{"formula": "NaScS2", "sg": "No. 194", "xc": "revM06", "calculated band gap [eV]": 4.3}
{"formula": "Bi4SSeTe4", "sg": "No. 160", "xc": "r2SCAN+rVV10", "calculated band gap [eV]": 0.3}
{"formula": "ordered Hg0.5Zn0.5O", "sg": "No. 166", "case": "-2.4% biaxial (10-10) strain at constant perpendicular cell length", "xc": "M11-L", "calculated band gap [eV]": 1.4}
{"formula": "Ta2W2Ru", "sg": "I4/mmm", "xc": "DFT-PBEsol", "calculated band gap [eV]": 0.0}
{"formula": "SrCu6F8", "sg": "No. 148", "xc": "evGW0@r2SCAN", "calculated band gap [eV]": 1.9}
{"formula": "carbon dioxide", "sg": "No. 60", "case": "at 1.5 gigapascals", "xc": "DFT (LDA)", "remark": "doubtful: the pseudopotential, basis or grid may have caused an error", "calculated band gap [eV]": 7.2}
{"formula": "NiTe", "sg": "I4/m", "xc": "PBEsol+DMFT", "calculated band gap [eV]": 0.0}
{"formula": "Sr2Y2O2S3", "sg": "No. 12", "case": "in the Sr2Bi2O2S3 lattice", "xc": "EV93", "calculated band gap [eV]": 2.7}
{"formula": "SrBiF6", "sg": "No. 166", "case": "at 8 gigapascals", "xc": "OFR2", "calculated band gap [eV]": 0.0}
{"formula": "Co5Al3", "sg": "No. 156", "xc": "HISS", "calculated band gap [eV]": 0.0}
{"formula": "Y3ScAl4", "sg": "No. 229", "xc": "HSE12s", "calculated band gap [eV]": 0.0}
{"formula": "PbGe2Si5", "sg": "No. 25", "case": "at 2 gigapascals", "xc": "B1WC", "calculated band gap [eV]": 0.5}
{"formula": "Rh5CoAl6", "sg": "No. 65", "xc": "HSE12", "calculated band gap [eV]": 0.0}
{"formula": "Ga2AlN2P", "sg": "Imm2", "case": "+1% biaxial strain in the (010) plane, other dimensions held", "xc": "DFT (LDA)", "remark": "doubtful: the gap is so narrow that the bands may be crossed or inverted", "calculated band gap [eV]": 0.1}
{"formula": "CrGa", "sg": "Fd-3m", "xc": "mBEEF", "calculated band gap [eV]": 0.0}
{"formula": "Pt4Te", "sg": "No. 114", "xc": "HSEsol", "calculated band gap [eV]": 0.0}
{"formula": "La2NiGa10", "sg": "I4/mmm", "case": "+3% biaxial strain in the (100) plane", "xc": "PBEsol+DMFT", "calculated band gap [eV]": 0.0}
{"formula": "LuInSc2Tl4Se8", "sg": "No. 12", "xc": "DFT-r2SCAN", "calculated band gap [eV]": 0.0}
{"formula": "LaAgSe", "sg": "No. 129", "xc": "DFT (LDA)", "calculated band gap [eV]": 0.0}
{"formula": "In2GaTeSe2", "sg": "No. 8", "case": "uniaxial strain ε = -3% along [100]", "xc": "rev-vdW-DF2", "calculated band gap [eV]": 0.3}
{"formula": "211 MAX phase Ti2AlC", "case": "+4.5% biaxial (10-10) strain at constant perpendicular cell length", "xc": "DFT-HSE06", "calculated band gap [eV]": 0.0, "lab value": "unstrained Ti2AlC (MAX phase, P63/mmc): band gap = 0 eV (a metal, no gap)"}
{"formula": "RePtS3Se", "sg": "No. 156", "xc": "DFT (LDA)", "calculated band gap [eV]": 0.0}
{"formula": "C16H22O8", "sg": "No. 2", "case": "at 3 gigapascals", "xc": "DD-r2SCANH", "calculated band gap [eV]": 5.3}
{"formula": "copper manganite", "sg": "No. 227", "case": "up-up-down-down spin configuration", "xc": "SOGGA11", "calculated band gap [eV]": 0.0}